We ran mBEEF on calcium gallium phosphide (Ca4GaP) (P4/mmm) and found that its DOS near EF (about ±0.4 eV) is 0.386 states/eV per atom.
When Nb4WC2N3 (P3m1) is calculated with HSE03, the DOS near EF (about ±0.4 eV) is 0.259 states/eV per atom.
When palladium silicide (P31m) is calculated with vdW-DF-C09, the DOS near EF (about ±0.4 eV) is 0.225 states/eV per atom.
We ran HSEsol on Au substituting for Ni (site 2 of 2) in Ni6InSn (P-6m2) (1 in 18) and found that its DOS near EF (about ±0.4 eV) is 0.441 states/eV per atom.